With HISS, we obtain for interstitial O atom in the vicinity of the a-SiO2/a-InGaZnO4 interface (3.2 Å into the amorphous InGaZnO4 from interface 2, bonded to 2 In + 1 O at charge +1, bonded to 3 In + 1 Zn at charge -2, Fermi level at the VBM of amorphous InGaZnO4, against O2 molecules) (remark: one site in one model; not checked against measurements) a formation energy (charge -1) of 4.25 eV and a formation energy (charge -2) of 6.27 eV.